a-TiSi2O6, one HCl molecule, at one cell's bottleneck, in a ring of 3 Ti, 3 Si and 6 O atoms, centred 2.05 Å from the nearest atom of the undisturbed glass, closest contact H to O 2.16 Å | transition-state theory on r²SCAN+rVV10 (remark: not checked against measurements; a learned potential made the glass; for the intact gas, which may also react with the glass; uncertain by an order of magnitude or more; a real film may be far more permeable) | log10 of the permeability in mol/(m s Pa) (that cell's, dilute gas, 200 °C) -32.5 | log10 of the permeability in mol/(m s Pa) (that cell's, dilute gas, 400 °C) -27.4 | log10 of the permeability in mol/(m s Pa) (that cell's, dilute gas, 900 °C) -22.2